interface-adjacent O vacancy for o-HfO2(100) on a-SiO2, distance into orthorhombic HfO2 from interface 2: 0.4 Å, site with 2 Hf bonds by HISS (remark: one site in one model; the same calculation in HSE06 missed its lab check) -> Hubbard U of the defect level, U_eff, with q = +1 as the middle charge state -0.05 eV, Hubbard U of the defect level, U_eff, with q = 0 as the middle charge state 0.92 eV, Hubbard U of the defect level, U_eff, with q = -1 as the middle charge state -0.19 eV
amorphous HfO2 with 6.7 OH groups/nm², C atom (in C6H18N3Zr; bonded to 3 H and N; one of 6 alike) of the adsorbed product of the step O-H* + Zr(NMe2)4 → O-Zr(NMe2)3* + HNMe2, coverage = 0.84/nm2 by PBEsol ΔSCF on r²SCAN+rVV10 geometries (remark: its lab check passed, but had no case like this; one small patch, and a learned potential made the glass; the product may have lower forms) -> BE(C 1s) relative to E_vac of the surface prior to adsorption (single-line experimental calibration) 289.58 eV
zircon-type ZrSiO4, Pt-on-Si substitution (Pt_Si) by DD-RSH-CAM -> nearest-neighbour Pt–O distance, charge state -4 1.94 Å, Pt off-site displacement, q = -4 0.88 Å
cubic Ni3Al in No. 221, Cu3Au-type (L1_2), tensile loading in the [100] direction, zero transverse and shear stresses by GGA-PBEsol (remark: past the first instability in PBEsol) -> volume strain ε_V in tension at ε = 12.5% 4.6 %, volume strain ε_V in tension at ε = 15% 5.9 %, volume strain ε_V in tension at ε = 17.5% 7.3 %, volume strain ε_V in tension at ε = 20% 8.9 %, volume strain ε_V in tension at ε = 22.5% 10.4 %, volume strain ε_V in tension at ε = 25% 12.0 %
rutile GeO2 in P42/mnm, W on Ge's site, charge +1, spin 1/2, about D2h symmetry, nucleus: O with 3 Ge at 1.87 to 1.92 Å, 3.46 Å from the atom with the most spin, mean of 4 alike by DD-PBE0 on HSE06 geometries -> ¹⁷O Fermi contact term -5.81 MHz, anisotropic part b of the ¹⁷O hyperfine interaction (A∥ = a_iso + 2b) -1.02 MHz, ¹⁷O quadrupole coupling constant 8.12 MHz, spin-up minus spin-down electron count in the atom's Voronoi cell 0.006 electrons
diamond cubic Si in Fd-3m, As on Si's site next to As on Si's site, net spin 1 μB at charge +1 and 0 μB at charge 0 by DD-r²SCAN (remark: it has rearranged away from the named sites; the pair isn't bound at some charges) -> (+/0) donor level above the valence band 0.87 eV, (+/0) donor level below the conduction band 0.28 eV
Cl_O defect in a-In-Ga-Zn-O with a cation ratio of In:Ga:Zn = 2:1:2, O site, original bond lengths Zn–O 1.88 Å, Ga–O 2.07 Å, In–O 2.16 and 2.34 Å by DD-PBE0 (remark: a learned potential made the glass; not checked against measurements; one site in one model; includes a lasting rearrangement of the glass) -> Fermi level, counted upwards from the conduction band minimum, at which the ion takes two electrons and parts into a neutral O vacancy and a distant ion (charge +1) 0.44 eV
slab model of the monoclinic Hf0.5Zr0.5O2 (-111) surface (P21/c, free-standing, 6 cation layers), Hf/Zr alternating plane by plane, clean surfaces, 2 substitutional Sm at Hf sites with 1 O vacancy in a 44 Å² lateral cell, dopants in the second cation layer from the surface by LDA on r²SCAN+rVV10 geometries (remark: the same calculation in r2SCAN+rVV10 missed its lab check; includes a move of the O vacancy to the surface) -> segregation energy relative to the film centre, negative if favourable -0.601 eV per Sm
one H atom on free-standing graphene with a single C vacancy whose 3 rim atoms are replaced by N, in the landing configuration by r²SCAN+rVV10 -> vertical distance from the central plane of the sheet 0.00 Å, Bader charge q on the H atom 0.62 e, local magnetic moment of H (PAW sphere) 0.00 μ_B, closest H···N contact distance between guest and sheet 1.06 Å, maximum displacement d_max of any atom in the sheet 0.19 Å, total magnetic moment 0.00 μ_B
amorphous Ga-Zn oxide (Ga:Zn = 1:1), O atom (of a hydroxyl; neighbours Zn at 1.96 Å (which has 3 O), Zn at 2.13 Å (4 O), Zn at 2.25 Å (4 O); H at 0.984 Å; 0.98 Å from the defect) at an O vacancy holding two H (charge +2; as one H on metal and a hydroxyl; the missing O was bonded to 1 Ga and 2 Zn; nearest metals Ga at 1.7 Å, Zn at 2.1 Å, Zn at 2.1 Å, Zn at 2.9 Å and Zn at 3.8 Å) by LAK ΔSCF on r²SCAN geometries (remark: a learned potential made the glass; without the cell's charged background, about 0.2 eV higher per unit of positive charge) -> O 1s BE shift vs. mean O BE of the defect-free film 1.77 eV
BAs (F-43m) with 6.25% of the B atoms replaced by Cd (2.3×10²¹ cm⁻³), without spin-orbit coupling, periodic arrangement of neutral dopant atoms, undoped bulk r2SCAN cell dimensions by TASK on r²SCAN geometries (remark: the same calculation in HSE06 missed its lab check) -> conductivity effective mass of the undoped host with the same number of holes in the rigid-band model 0.342 mₑ, unscreened plasma energy E_p for an equal density of holes in the frozen band structure of the undoped crystal 3.03 eV
cubic NbN in No. 225, under [100] uniaxial compressive stress by RPBE (remark: not checked against measurements; in r2SCAN the structure is unstable, or nearly so, even before it's strained; earlier instabilities weren't tested) -> ideal compressive strength σ_c (first local maximum in true stress) 381.6 GPa, compressive strain (L_0 − L)/L_0 at the stress peak 25.5 %
thermal atomic layer deposition of iridium on Ir(211) from Ir(MeCp)(chd) with CH3OH as the co-reactant, doses: 10 Pa for 2 s then 100 Pa for 10 s, with 5 s purges, chd: 1,3-cyclohexadiene by a mean-field microkinetic model on r²SCAN+rVV10//rev-vdW-DF2 (worse than guessing on published processes) (remark: this model missed its lab check; every site acts as a step edge in the model; the precursor already loosens a ligand as it lands; the model has no sink for the precursor's carbon, so any that stays limits growth; unlimited, CVD-like growth from an endless supply of gas, with solid C favoured; not yet steady) -> net number of Ir atoms deposited per unit area per cycle at 400 °C 1.2 atoms/nm²
W(OH)3F3 + H2O → W(OH)4F2 + HF (gas-phase protonolysis) by r²SCAN-D4//ωB97X-D3(BJ) (remark: the same calculation in ωB97M-V missed its lab check on transition metals' reaction enthalpies) -> ΔH_r(T = 298 K) 35.5 kJ/mol
non-crystalline In–Ga–Zn oxide with [In]:[Ga]:[Zn] = 3:2:1, O atom (bonded to 2 In and 1 Ga; 2.79 Å from the defect) at an O vacancy holding two H (charge +2; as one H on metal and a hydroxyl; the missing O was bonded to 1 In, 1 Ga and 1 Zn; nearest metals Zn at 1.9 Å, Ga at 1.9 Å, In at 2.3 Å, Ga at 3.3 Å and In at 3.7 Å) by HSE06 on r²SCAN geometries (remark: such values missed their lab check; a learned potential made the glass) -> ¹⁷O quadrupolar coupling constant C_Q 5.29 MHz
Zn replacing Al near the interface of an amorphous Al2O3 layer on amorphous InGaZn4O7, site in the amorphous Al2O3 film, 1.9 Å off interface 2, CN = 5 (O) by HISS (remark: one site in one model; a metastable level in HSE06; involves a charge at which the stack's own anions bond to each other; not converged with the cell's size; the same calculation in HSE06 missed its lab check) -> E(+1/0) − E_V, with E_V of amorphous InGaZn4O7 2.06 eV
glassy InGaZnO4, O atom (bonded to 2 In and 1 Ga; 2.58 Å from the defect) at an O vacancy with one H 2.7 Å away (charge -1; as H on metal; the missing O was bonded to 1 In and 3 Zn; the metals nearest to the vacant site are In at 1.4 Å, Zn at 2.2 Å, Zn at 2.4 Å, Zn at 3.0 Å and In at 3.2 Å) by HSE06 on r²SCAN geometries (remark: such values missed their lab check; a learned potential made the glass; metals trap two of the electrons, and in HSE06 such forms are almost never as stable as charge +1; includes a lasting rearrangement of the glass) -> ¹⁷O quadrupolar coupling constant C_Q 3.69 MHz
Ga vacancy near the interface between HfO2 and GaAs(110), 3.3 Å into the GaAs from interface 2, lower (110) GaAs surface against HfO2, 4 As nearest neighbours by HSE (remark: one site in one model; the defect moves or rebonds away from this site; includes a wider rearrangement of the stack; not converged with the cell's size; this method missed its lab check) -> Hubbard U of the defect level, U_eff, with q = +2 as the middle charge state -0.63 eV, Hubbard U of the defect level, U_eff, with q = +1 as the middle charge state 1.04 eV
adsorbed Al(CH3)ClI → adsorbed Al(CH3)I + adsorbed Cl on η2-CuAl(001) with Al/Cu termination, lattice axes labelled so that b < c < a by RPBE//rev-vdW-DF2 -> activation energy from the adsorbed reactant 0.41 eV, saddle-point energy with respect to the gaseous reactant -0.86 eV
cubic C in No. 227, substitutional Fe (Fe_C), charge +1, spin 1/2, about D2d symmetry, nucleus: C with 4 C at 1.54 to 1.55 Å, 2.96 Å from the atom with the most spin, mean of 12 alike by DD-PBE0 on HSE06 geometries -> isotropic ¹³C hyperfine coupling constant -1.15 MHz, b(¹³C) (where A∥ = a + 2b) 0.89 MHz, spin-up minus spin-down electron count in the atom's Voronoi cell -0.001 electrons
cation-anion co-doped ZrO2 (La on 6.25% of metal sites, Cl on 3.12% of anion sites) in the antipolar orthorhombic Pbca phase, 0 GPa, Zr30La2O62Cl2 quasirandom supercell, single configuration by DFT-LDA (remark: not checked against measurements) -> ΔE relative to the polar Pca2_1 phase -15.3 meV per formula unit
adsorbate-free Cu (111) facet, C atom (bonded to 3 H and N; one of 4 alike) of intact adsorbed Zr(NEtMe)4, coverage = 0.67/nm2 by r²SCAN ΔSCF on r²SCAN+rVV10 geometries (remark: its lab check passed, but had no case like this) -> C 1s binding energy (referenced to the Fermi level, calibrated to one measured line) 285.31 eV
aqueous cleavage of the Si-O bond of Si(OH)3-OPO(OH)2 (a cluster model of phosphosilicate glass) by HF with HCl, 3 extra explicit H2O, [preassociated etchant] = 1 M, associative mechanism by LC-ωPBE-D3(BJ)/SMD//B3LYP-D4 (remark: this method missed its lab check) -> Gibbs free energy barrier at 25 °C (largest rise from the reactants or any preceding minimum) 44.7 kJ/mol, log10 of the per-bond transition state theory rate in s⁻¹ at 25 °C with 1 M preformed etchant complex 5.0
α-Al2O3 in R-3c, Ge on Al's site next to Hf on Al's site, charge -2, atom: Ge with 3 O at 2.04 Å and 1 Al at 2.46 Å, part of the defect by PBEsol ΔSCF on r²SCAN geometries (remark: such values missed their lab check) -> Ge 2p XPS chemical shift vs. Ge on the Al site (q = +1) -4.74 eV